Be interstitial at the Ga-core 90° Shockley partial dislocation in gallium antimonide (F4̄3m, cubic) (Burgers vector 1/6⟨112⟩, line along ⟨110⟩, glide plane (111), core structure: glide set, with the double-period reconstruction, one defect per 17.3 Å of line) was studied in HSE06 on r²SCAN geometries (remark: the same calculation in r2SCAN missed its lab check in Si; the core shifts or is rebuilt, so it depends on the defects' spacing; an electronic state is unsure), where its binding energy to the dislocation (positive if they attract, charge 0) equals 0.61 eV.
The recoil ejection of O from the surface of bare β-Si₃N₄(101̄0) after 2 N → 3 O substitution at 0.8 nm⁻² (individual trajectory of oxygen recoiling perpendicularly outward from the very top of the slab, initial kinetic energy 9.445 eV, 2 O–Si bonds to the surface, 0 K, 1.32 nm² cell) was studied in r²SCAN molecular dynamics, where its kinetic energy of the O along the normal (at 5.27 fs) equals 7.07 eV, its kinetic energy of the O along the normal (at 11.93 fs) equals 3.60 eV, its kinetic energy of the O along the normal (at 21.81 fs) equals 1.51 eV, its kinetic energy of the O along the normal (at 33.72 fs) equals 0.81 eV, its kinetic energy of the O along the normal (at 53.19 fs) equals 0.46 eV and its kinetic energy of the O along the normal (at 75.65 fs) equals 0.32 eV.
Within PBEsol ΔSCF on r²SCAN+rVV10 geometries, a surface Hf atom (bonded to 6 O; 0.9 Å below the adsorbate-free surface's top heavy atom) beside reacted BF3 (split into BF2 (on Hf and O) and F (on Hf)) on clean monoclinic HfO₂(001) surface (adsorbed at a surface density of 0.95 × 10¹⁴ per cm²) (remark: its lab check passed, but had no case like this; the surface is metastable, as it has a lower form; other products may be lower; less sure for a transition metal in a compound) is found to have a core-level Hf 4f7/2 binding-energy shift (relative to the substrate's own line) of 0.16 eV.
gaseous BMe2(OtBu) (name: (tert-butoxy)dimethylborane) was studied in CCSD(T)//ωB97X-D3(BJ) (remark: not checked against measurements), where its vertical ionization energy equals 10.05 eV and its adiabatic ionization energy equals 9.29 eV.
Within r²SCAN+rVV10, a loss peak (mostly the bend of OH bonded to Hf and Si) in the infrared difference spectrum (after less before, reacting groups only, field normal to the surface, 20 cm-1 line width) of the step O-HfCl3* + HCOOH → O-HfCl2(O2CH)* + HCl (earlier: HfCl4 binds at O-H and loses Cl as HCl) on (101) surface of α-cristobalite SiO₂ with 4.9 Q³ silanols/nm² (computational cell 1.6 nm² in area) (remark: such values missed their lab check in r2SCAN+rVV10; the product may have lower forms) is found to have a harmonic wavenumber of 1138 cm-1.
An Al atom (bonded to 4 O at 1.76 to 1.86 Å and 1 F at 1.91 Å; bonded to the added F; 0.2 Å into the amorphous InGaZnO4 from the interface) at an O vacancy with added F (charge +1; 0.7 Å into the amorphous Al2O3 from the interface) in a stack of Al₂O₃ on InGaZnO₄ (both amorphous) was studied in HSE06 ΔSCF (remark: atoms' shifts narrowly missed their lab check; one small model of the interface; includes a wider rearrangement of the stack; the frozen core made Al's shifts 12% off in test molecules; the band offset between the layers probably has the wrong sign), where its core-level Al 2p binding-energy shift (relative to the mean line inside the amorphous Al2O3 without the defect) equals 0.09 eV.
Within HSE, the O-Ti pair (OC–TiSi) in 4H-silicon carbide (global-minimum configuration found for each charge state) (remark: the spin is unsure; not checked against measurements) is found to have a transition level above the valence band top at a hydrostatic volume change of -1.5% (+1/0) of 2.301 eV, a transition level above the valence band top at a hydrostatic volume change of +1.5% (+1/0) of 2.218 eV, a transition level above the valence band top at -2% biaxial strain in the (001) plane (+1/0) of 2.009 eV, a transition level above the valence band top at +2% biaxial strain in the (001) plane (+1/0) of 2.326 eV, a transition level above the valence band top at -1% strain under uniaxial stress along [100] in the most favourable orientation (+1/0) of 2.134 eV and a transition level above the valence band top at +1% strain under uniaxial stress along [100] in the most favourable orientation (+1/0) of 2.243 eV.
Within GGA-PBEsol, an ordered alloy with Ge substituting for 1 of 8 Ga atoms in gallium arsenide (F4̄3m, cubic) (neutral Ga₇GeAs₈ supercell, space group F4̄3m, (111)[112̄] shear, all other stress components relaxed) is found to have a true shear stress (at 1.4% shear strain) of 0.32 GPa, a true shear stress (at 3.5% shear strain) of 0.72 GPa, a true shear stress (at 7% shear strain) of 1.34 GPa, a true shear stress (at 10.5% shear strain) of 1.86 GPa, a true shear stress (at 14% shear strain) of 2.36 GPa and a true shear stress (at 17.5% shear strain) of 2.84 GPa.
Within r²SCAN molecular dynamics, one impact of a neutral 25 eV H atom on F-modified Si(100) (13.5 F nm⁻² added to the bare p(2×2) buckled-dimer reconstruction) (impinging along the normal, aimed 0.1 Å from the highest Si, with the line 1.30 Å from an F atom 0.8 Å over the top and 1.50 Å from an F atom 0.6 Å over the top, surface at 0 K) (remark: the pseudopotentials make the closest collision's repulsion too low; one trajectory, not a mean) is found to have a greatest depth of the H (below the host's highest atom, negative above it) of -0.69 Å, a closest approach of the projectile to any F atom of 1.33 Å, a closest approach of the projectile to any Si atom of 0.70 Å, a greatest recoil energy of any of the slab's Si atoms of 2.80 eV and a greatest recoil energy of any of the slab's F atoms of 0.77 eV.
Within r²SCAN+rVV10, a free-standing (-111) film of 6 cation layers cut from monoclinic (P21/c) Hf0.5Zr0.5O2 (Hf and Zr in alternate planes, bare, doped with 1 Si for Hf per 44 Å² cell, dopants in the outermost cation layer) (remark: not checked against measurements) is found to have a mean change on doping in the bond vectors of cation layer 1 (counted from the face near the dopants) of 0.60 Å, a mean change on doping in the bond vectors of cation layer 2 (counted from the face near the dopants) of 0.12 Å, a mean change on doping in the bond vectors of cation layer 3 (counted from the face near the dopants) of 0.05 Å, a mean change on doping in the bond vectors of cation layer 4 (counted from the face near the dopants) of 0.02 Å, a mean change on doping in the bond vectors of cation layer 5 (counted from the face near the dopants) of 0.01 Å and a mean change on doping in the bond vectors of cation layer 6 (counted from the face near the dopants) of 0.01 Å.
Within r²SCAN, an ordered alloy with Fe substituting for 1 of 8 Ti atoms in titanium nitride (Fm3̄m, cubic) (neutral Ti7FeN8 cell of symmetry Fm-3m, in tension along [100], other stresses relaxed) is found to have a magnetic moment (per 16-atom cell, at 0% tensile strain) of 3.55 μB, a magnetic moment (per 16-atom cell, at 1% tensile strain) of 3.53 μB, a magnetic moment (per 16-atom cell, at 2.5% tensile strain) of 3.49 μB, a magnetic moment (per 16-atom cell, at 5% tensile strain) of 3.43 μB, a magnetic moment (per 16-atom cell, at 7.5% tensile strain) of 3.39 μB and a magnetic moment (per 16-atom cell, at 10% tensile strain) of 3.39 μB.
Within HSE06 at r²SCAN's lattice, the F-H pair (F_O–Hᵢ) in cubic scandia (Ia3̄, cubic) (charge -1, C1 symmetry, local vibrational mode: the 3rd highest of 3) is found to have a harmonic wavenumber (80-site cell, one k-point) of 930 cm-1.
The N-Sb pair (NO–SbSn) in rutile tin dioxide (global-minimum configuration found for each charge state) was studied in HSE (remark: not checked against measurements), where its relaxation volume (charge 0) equals -0.5 Å³, its slope of the formation energy with tensile biaxial strain in the (001) plane (charge 0) equals 3 meV/% and its slope of the formation energy with tensile strain under uniaxial stress along [100] (charge 0) equals 1 meV/%.
A Ga atom (bonded to 4 O; 3.40 Å from the defect) at interstitial H (charge -1; as H on metal; nearest metals In at 1.8 Å, In at 2.2 Å, In at 2.5 Å, Ga at 3.0 Å and Ga at 3.2 Å) in amorphous InGaO_x (In/Ga = 1/1) was studied in HSE06 on r²SCAN geometries (remark: such values missed their lab check; a learned potential made the glass; usually not the lowest form at this charge), where its quadrupole coupling C_Q of ⁷¹Ga equals 15.2 MHz.
SiBr2I adsorbed on Sc/Si-terminated ScSi(010) (axes c < a < b) was studied in r²SCAN+rVV10//rev-vdW-DF2 (remark: the same calculation in rev-vdW-DF2 missed its lab check; some starts fell apart, so it may be short-lived), where its formation energy (against HBr(g), SiH4(g), HI(g) and H2(g)) equals -5.09 eV.
Within rev-vdW-DF2, SiF4 adsorbed on Si-terminated IrSi(011) (axes b < a < c) precovered with 5.1 Cl per nm² (1.57 nm² cell) (remark: this method missed its lab check on clean surfaces) is found to have an adsorption energy (negative if bound) of -0.19 eV and a change in adsorption energy from the clean surface (positive if weaker) of 0.05 eV.